Within PBEsol, orthorhombic MnFe3Al6 (Amm2) is found to have a DOS within ~0.4 eV of EF of 0.778 states/eV per atom, a spin polarization near EF of -38.79 %, a highest Γ-point phonon frequency of the simulation cell of 404.7 1/cm, a maximum spin magnetic moment on a single atom of 1.506 μ_B and an E_mix (ref. Fe2Al3 and Mn2Al3, both I4/mmm) of 7.243 meV atom⁻¹.

Within r2SCAN, CdAlNO (Pmc21) (on the lattice of ZnAlNO) (remark: without LO-TO splitting) is found to have a highest Γ-point phonon frequency of 931 1/cm.

monoclinic Zn3PI3 (Pm) was studied in PBEsol, where its Debye temperature ΘD from the average sound velocity equals 190.9 K.

rhombohedral Ba2PdGe (R3m) was studied in r2SCAN, where its DOS within ~0.2 eV of EF equals 0.525 states/eV per atom, its ⟨vF⟩ equals 3.432 10⁵ m/s, its direction-averaged Drude plasma frequency equals 2.400 eV, its Drude ħω_p (ab-plane component) equals 2.799 eV, its intraband plasma frequency ωp (E ∥ c) equals 1.268 eV and its direction-averaged ρλ equals 42.23 10⁻¹⁶ Ω m².

Within PBEsol, tetragonal ScPtCd (I4mm) (in the ScPtAu lattice) is found to have an ab-plane ρ × λ of 15.12 10⁻¹⁶ Ω m² and a c-axis resistivity–mean free path product of 39.53 10⁻¹⁶ Ω m².

orthorhombic WRu4Al3 (Pmmm) was studied in MS1, where its atomic volume equals 13.7 Å³ per atom.

hexagonal HfSiO4 (P6_3mc) (in the TiSiO4 lattice) was studied in r2SCAN, where its theoretical direct band gap equals 5.466 eV.

tetragonal BaCrNiAs2 (I-4m2) was studied in PET-OMat-S (machine-learned potential), where its G_VRH equals 31.72 GPa, its VRH Young's modulus equals 80.90 GPa, its elastic tensor component C11 equals 108.9 GPa, its elastic tensor component C12 equals 28.69 GPa, its elastic tensor component C13 equals 46.61 GPa and its elastic tensor component C33 equals 79.02 GPa.

Within HSE06, SrIrGe2 (R-3m) (+1.5% biaxial strain in the (0001) plane) is found to have an atomic volume of 21.4 Å³ per atom.

rhombohedral MgPb2Ge2S5 (R3m) was studied in LDA (remark: doubtful: it includes the strain energy of another functional's geometry), where its formation energy from the elements equals -0.64 eV/atom.

trigonal RhCuAl4 (P3m1) was studied in WC, where its theoretical E_gap equals 0.00 eV.

Within LDA, tetragonal Ag2CdI4 (P-42m) is found to have a formation energy from the elements of -0.62 eV/atom.